BaMg2P2 (space group P-3m1) (+2.25% biaxial strain in the (0001) plane, other dimensions held) was studied in HSE06@PBE, where its calculated band gap equals 1.83 eV.

Within DFT (PBE), orthorhombic ordered Ba0.5Sr0.5FCl (space group Imma) (-1% uniaxial deformation along [010]) is found to have a hole mass (harmonic mean over directions) of 1.863 m_e, an energy relative to the unstrained cell of 0.420 meV/atom and a uniaxial stress, positive in tension of -0.514 GPa.

Within r2SCAN meta-GGA, Ba3MnGaO6 (space group R-3c) is found to have a largest spin moment on one atom of 3.940 μB.

orthorhombic Zn2CdCuO4 (space group Amm2) was studied in DFT (PBE), where its net magnetic moment equals 0.11 μB/atom.

Within MS2, H4NiO2BrCl (space group Cm) (remark: doubtful: it includes the strain energy of another functional's geometry) is found to have a formation energy of -0.93 eV/atom.

monoclinic ZrCl4 (space group P2/c) (uniaxial strain ∥ [100]: -3%, transverse dimensions constant) was studied in PBE+D3(BJ), where its energy relative to the unstrained cell equals 2.219 meV/atom and its uniaxial stress, positive in tension equals -0.710 GPa.

tetragonal SnTiSr2O6 (space group P4/mmm) was studied in DFT (PBEsol), where its volume equals 12.6 Å³/atom.

Within BLYP, tetragonal CdPbS2 (space group P4/mmm) (under 1.5 GPa) is found to have a density of states within about 0.2 eV of the Fermi level of 0.140 states/eV per atom.